According to r2SCAN, Er3CSe2 (space group P-3m1) has a bulk modulus of 100 GPa.
According to r2SCAN, SrTiTeO6 (space group P312) has a bulk modulus of 103 GPa.
At the r2SCAN level, MnGa2S4 (space group I-4) shows a bulk modulus of 45 GPa.
According to r2SCAN+rVV10, InMo3Se3 (space group P63/m) has a bulk modulus of 45 GPa.
At the r2SCAN level, Cu2NiO2 (space group C2/c) shows a bulk modulus of 83 GPa.
According to r2SCAN, CaPr2Si2 (space group P4/mbm) has a bulk modulus of 63 GPa.
According to r2SCAN, Ta5As4 (space group I4/m) has a bulk modulus of 137 GPa.
At the r2SCAN+rVV10 level, Mg2GaSn (space group Amm2) shows a bulk modulus of 51 GPa.